Within r2SCAN, Ca2Ru2O7 (space group Ima2) is found to have a shear elastic modulus of 88 GPa and an E-modulus of 223 GPa.
Mo2AsTe4 (space group P-3m1) was studied in r2SCAN+rVV10, where its mass per unit volume equals 7.19 g/cc, its energy above the convex hull of competing phases equals 1 meV atom⁻¹ and its cohesive energy of the solid equals 3.84 eV per atom.
Within r2SCAN, the (1 0 0) facet of lithium erbium oxide (Li5ErO4) (space group P2/c) is found to have a surface energy σ of 0.6 J/m^2.
titanium osmium silicide (Ti6OsSi) (space group Pm-3) was studied in r2SCAN, where its maximum atomic magnetic moment μ_max equals 0.47 μB, its net magnetization equals 0.37 T, its magnitude of the spin polarisation of the Fermi-level density of states equals 10 % and its min(E_non-FM) − EFM equals 12 meV per magnetic atom.